Calculated properties

SiH3SiH2SiH2* on Co/Si-terminated CoSi(100) precovered with 4.3 PF3/nm² (1.17 nm² of surface per periodic cell) was studied in rev-vdW-DF2 (remark: an adsorbed state may be short-lived), where its shortest Si-Co distance (adsorbate Si, surface Co) equals 2.28 Å, its shortest adsorbate-surface Si-Si bond length equals 2.86 Å, its longest Si-H bond length in the adsorbate equals 1.53 Å and its d_max(Si-Si) within the adsorbate equals 2.36 Å.
Within rev-vdW-DF2, SiH2CH3 adsorbed on the PF3-precovered Si-terminated CoSi2(111) surface (1.8 PF3/nm²) (1.12 nm² of surface per periodic cell) is found to have a shortest Si-Co distance (adsorbate Si, surface Co) of 2.26 Å, a shortest adsorbate-surface Si-Si bond length of 2.49 Å, a shortest H-Si distance (adsorbate H, surface Si) of 1.71 Å, an intra-adsorbate C–H bond length of 1.10 Å, an intra-adsorbate C–Si bond length of 1.88 Å and a longest Si-H bond length in the adsorbate of 1.68 Å.